First-principles data

NbW2Mo8 (C2/m, no. 12); DFT-r2SCAN; Mo–Mo nearest-neighbor distance: 2.71 angstrom; first-neighbor distance r(W–Mo): 2.73 angstrom; first-neighbor distance r(Nb–Mo): 2.75 angstrom
Ta3IrAl2C (Fd-3m); DFT-r2SCAN; first-neighbor distance r(Ta–C): 2.19 angstrom; first-neighbor distance r(Ir–Al): 2.53 angstrom
C12H14O5S (P-1); r2SCAN+rVV10; first-neighbor distance r(C–H): 1.09 angstrom; first-neighbor distance r(C–O): 1.22 angstrom; first-neighbor distance r(O–S): 1.44 angstrom; C–C nearest-neighbor distance: 1.47 angstrom
CuRh3O6 (R3); r2SCAN+U; first-neighbor distance r(Cu–O): 1.99 angstrom; first-neighbor distance r(Rh–O): 2.00 angstrom
YScNiZn (F-43m, no. 216); DFT-r2SCAN; first-neighbor distance r(Sc–Ni): 2.91 angstrom; first-neighbor distance r(Y–Ni): 2.91 angstrom; first-neighbor distance r(Y–Zn): 2.91 angstrom
Cu4Se3Br (Pmn2_1, no. 31); DFT-r2SCAN; first-neighbor distance r(Cu–Se): 2.33 angstrom; first-neighbor distance r(Cu–Br): 2.53 angstrom
SrNi3Ir2 (Cmcm); DFT-r2SCAN; first-neighbor distance r(Ni–Ir): 2.45 angstrom; first-neighbor distance r(Sr–Ni): 3.03 angstrom
TiPd2CuAu (P2_1/m, no. 11); DFT-r2SCAN; first-neighbor distance r(Cu–Au): 2.63 angstrom; first-neighbor distance r(Ti–Pd): 2.65 angstrom
YCu8Zn3 (P3m1, no. 156); DFT-r2SCAN; Cu–Cu nearest-neighbor distance: 2.38 angstrom; first-neighbor distance r(Cu–Zn): 2.68 angstrom; first-neighbor distance r(Y–Cu): 2.86 angstrom
RbAlTiO4 (Pna2_1, no. 33); DFT-r2SCAN; first-neighbor distance r(Al–O): 1.75 angstrom; first-neighbor distance r(Ti–O): 1.78 angstrom; first-neighbor distance r(Rb–O): 2.91 angstrom
C12H8AgF3N2O4S (P-1); r2SCAN+rVV10; first-neighbor distance r(C–H): 1.08 angstrom; first-neighbor distance r(C–O): 1.22 angstrom; first-neighbor distance r(C–F): 1.34 angstrom; first-neighbor distance r(C–N): 1.34 angstrom; C–C nearest-neighbor distance: 1.38 angstrom; first-neighbor distance r(O–S): 1.45 angstrom
NaPbNpBr6 (P-31c, no. 163); r2SCAN+rVV10; first-neighbor distance r(Np–Br): 2.89 angstrom; first-neighbor distance r(Na–Br): 2.98 angstrom; first-neighbor distance r(Pb–Br): 3.02 angstrom
Sc3NiPd2 (P4/mmm, no. 123); DFT-r2SCAN; first-neighbor distance r(Sc–Ni): 2.75 angstrom; first-neighbor distance r(Sc–Pd): 2.83 angstrom
Y4Ga6Al7 (Im-3m, no. 229); DFT-r2SCAN; first-neighbor distance r(Ga–Al): 2.68 angstrom; first-neighbor distance r(Y–Al): 3.06 angstrom
CsAg2MnBr8 (P-1, no. 2); r2SCAN+U+rVV10; first-neighbor distance r(Ag–Br): 2.56 angstrom; first-neighbor distance r(Mn–Br): 2.65 angstrom; Br–Br nearest-neighbor distance: 2.73 angstrom; first-neighbor distance r(Cs–Br): 3.68 angstrom
Tl3AgMo2O8 (P-3m1, no. 164); DFT-r2SCAN; first-neighbor distance r(Mo–O): 1.77 angstrom; first-neighbor distance r(Ag–O): 2.49 angstrom; first-neighbor distance r(Tl–O): 2.51 angstrom
C4H14Cl2N2O (C2/c); r2SCAN+rVV10; first-neighbor distance r(H–O): 0.97 angstrom; first-neighbor distance r(H–N): 1.03 angstrom; first-neighbor distance r(C–H): 1.09 angstrom; first-neighbor distance r(H–Cl): 2.09 angstrom
TiBrCl3 (Pmn21); r2SCAN+rVV10; first-neighbor distance r(Ti–Cl): 2.18 angstrom; first-neighbor distance r(Ti–Br): 2.32 angstrom
RbInVBr6 (P-31c, no. 163); r2SCAN+U+rVV10; first-neighbor distance r(V–Br): 2.64 angstrom; first-neighbor distance r(In–Br): 2.69 angstrom; first-neighbor distance r(Rb–Br): 3.37 angstrom
TiTa5Sn2 (P-4m2, no. 115); DFT-r2SCAN; Ta–Ta nearest-neighbor distance: 2.64 angstrom; first-neighbor distance r(Ti–Ta): 2.64 angstrom; first-neighbor distance r(Ti–Sn): 2.93 angstrom
C16H23N3O6 (P1, no. 1); r2SCAN+rVV10; first-neighbor distance r(H–O): 0.99 angstrom; first-neighbor distance r(H–N): 1.01 angstrom; first-neighbor distance r(C–H): 1.08 angstrom; first-neighbor distance r(C–O): 1.22 angstrom; first-neighbor distance r(C–N): 1.29 angstrom; C–C nearest-neighbor distance: 1.38 angstrom
Fr4PtS (P4/mmm, no. 123); DFT-r2SCAN; first-neighbor distance r(Fr–Pt): 3.59 angstrom; first-neighbor distance r(Fr–S): 3.60 angstrom
SrAg2SnF8 (P2/m, no. 10); DFT-r2SCAN; first-neighbor distance r(Sn–F): 1.97 angstrom; first-neighbor distance r(Ag–F): 2.37 angstrom; first-neighbor distance r(Sr–F): 2.43 angstrom
Sr4CoHfO8 (Cmmm); r2SCAN+U; first-neighbor distance r(Co–O): 1.86 angstrom; first-neighbor distance r(Hf–O): 2.03 angstrom; first-neighbor distance r(Sr–O): 2.42 angstrom
La2PdPt4Si3 (P-4m2, no. 115); DFT-r2SCAN; first-neighbor distance r(Pt–Si): 2.35 angstrom; first-neighbor distance r(Pd–Pt): 2.62 angstrom; first-neighbor distance r(La–Pt): 3.17 angstrom
CsAmTe2 (R-3m); r2SCAN+rVV10; first-neighbor distance r(Am–Te): 3.16 angstrom; first-neighbor distance r(Cs–Te): 3.81 angstrom
MgHfPdAu (F-43m, no. 216); DFT-r2SCAN; first-neighbor distance r(Hf–Pd): 2.84 angstrom; first-neighbor distance r(Mg–Au): 2.84 angstrom; first-neighbor distance r(Mg–Pd): 2.84 angstrom
Tl2WCl8 (C2/m, no. 12); r2SCAN+rVV10; first-neighbor distance r(W–Cl): 2.29 angstrom; first-neighbor distance r(Tl–Cl): 2.82 angstrom
Mg2Cu4Ga3 (Cmce, no. 64); DFT-r2SCAN; first-neighbor distance r(Cu–Ga): 2.44 angstrom; first-neighbor distance r(Mg–Cu): 2.78 angstrom
AgPt2Se3 (P-3m1, no. 164); DFT-r2SCAN; first-neighbor distance r(Pt–Se): 2.45 angstrom; first-neighbor distance r(Ag–Pt): 2.82 angstrom
CoFe5(PO4)6 (R3, no. 146); r2SCAN+U; first-neighbor distance r(P–O): 1.51 angstrom; first-neighbor distance r(Co–O): 1.89 angstrom; first-neighbor distance r(Fe–O): 1.90 angstrom
Zr4BiSbAs2 (P-6m2, no. 187); DFT-r2SCAN; first-neighbor distance r(Zr–As): 2.68 angstrom; first-neighbor distance r(Zr–Sb): 2.97 angstrom; first-neighbor distance r(Zr–Bi): 3.03 angstrom